Computed values

Formula & Symmetry & Case & Functional & Remark & WF [eV] \\
\hline
La$_{2}$GeI$_{2}$ & - & Se$_{\mathrm{I}}$ in a sheet, sublattice concentration 1/14 & PBEsol & doubtful & 4.76 \\
ordered Hf$_{0.5}$Ti$_{0.5}$WO$_{4}$(010) slab & Imm2, orthorhombic & 10.2 Å slab & r2SCAN & - & 3.87 \\
Y6Al2N & Fm-3m & (111) surface, 16.4 Å film & r2SCAN+SOC & - & 3.54 \\
Ir$_{2}$NiCu$_{2}$Al$_{5}$(010) slab & Amm2, orthorhombic & 8.3 Å slab & r2SCAN+rVV10 & - & 4.86 \\
In$_{3}$Te(001) slab & Pnma, orthorhombic & 9.7 Å slab & PBEsol & - & 3.95 \\
La$_{2}$Pd$_{2}$Sn & - & (100)-cut slab, ~12 Å thick, indexed on the ordered crystal's axes & v2-sregTM & - & 2.71 \\
Co2AsTe2 & - & sheet & r2SCAN+SOC & doubtful & 4.68 \\
Ta$_{4}$Mn(110) slab & I4/m, tetragonal & 5.1 Å slab & r2SCAN+rVV10 & - & 4.35 \\
Ti2HgBr4 & C2/m & (010) surface, 8.6 Å film & PBEsol & - & 4.04 \\
RuRh$_{4}$(001) slab & I4/m, tetragonal & 5.7 Å slab & PBEsol & - & 5.00 \\
VMo(110) slab & Pm$\bar{3}$m, cubic & 6.4 Å slab & r2SCAN & - & 4.75 \\
TiMo$_{2}$Al(110) slab & F$\bar{4}$3m, cubic & 8.8 Å slab & r2SCAN & - & 4.48 \\
Ti$_{3}$Ru(010) slab & Immm, orthorhombic & 6.7 Å slab & r2SCAN & - & 4.48 \\
Cu6InSn & P-6m2 & (11-20) surface, 8.1 Å film & HISS & doubtful & 4.14 \\
W$_{5}$Ir$_{4}$Ni(110) slab & P4/mmm, tetragonal & 7.7 Å slab & r2SCAN & - & 4.80 \\
CaMg$_{3}$Cu$_{3}$(0001) slab & P6$_{3}$/m, hexagonal & 8.4 Å slab & r2SCAN & - & 3.49 \\
YWO$_{4}$(010) slab & Cmmm, orthorhombic & 13.8 Å slab & r2SCAN & - & 3.81 \\
Ti$_{4}$SbN$_{2}$S(11$\bar{2}$0) slab & P$\bar{6}$m2, hexagonal & 4.8 Å slab & r2SCAN & - & 3.82 \\
Ta4Cr & I4/m & (100) surface, 10.8 Å film & SCAN+rVV10 & - & 4.07 \\
MgZr$_{4}$Rh$_{5}$(101) slab & P4/mmm, tetragonal & 12.7 Å slab & r2SCAN & - & 3.49 \\
CaPdNiP$_{2}$ & - & (100)-cut slab, ca. 8 Å thick & HSE06 & - & 3.94 \\
Sc$_{5}$Ir$_{4}$Pd(110) slab & P4/mmm, tetragonal & 6.7 Å slab & PBEsol & - & 4.19 \\
ScZrZn$_{3}$ & - & (010)-cut slab, thickness ≈ 13 Å, indices referred to the ordered cell, Lu substituted for the outermost Sc & PBEsol & - & 2.93 \\
Mg$_{2}$Y$_{3}$Ag(110) slab & P4/mmm, tetragonal & 7.8 Å slab & PBEsol & - & 3.56 \\
RhPt$_{2}$Ge$_{4}$(010) slab & C2/m, monoclinic & 8.4 Å slab & PBEsol & - & 4.56 \\
LaInO(100) slab & P4/nmm, tetragonal & 6.1 Å slab & HSE06 & doubtful & 2.82 \\
Pt$_{2}$B & - & (010)-cut slab, approx. thickness 8 Å, Ni instead of the outermost Pt & HSE06 & - & 4.78 \\
CaAu2AgAl2 & P-3m1 & (11-20) surface, 8.9 Å film & HSE06 & - & 4.13 \\
CaAg$_{2}$GeSi(100) slab & I4mm, tetragonal & 6.4 Å slab & r2SCAN & - & 4.00 \\
YFe$_{2}$Ge$_{2}$(100) slab & I4/mmm, tetragonal & 3.9 Å slab & HSE06 & doubtful & 4.30 \\
Rh$_{4}$PtGa$_{5}$(110) slab & P4/mmm, tetragonal & 4.1 Å slab & PBEsol & - & 4.87 \\
Zr$_{3}$C$_{2}$N & - & (10$\bar{1}$0)-cut slab, parent-cubic {211} orientation, with a thickness of about 8 Å & WC & - & 4.02 \\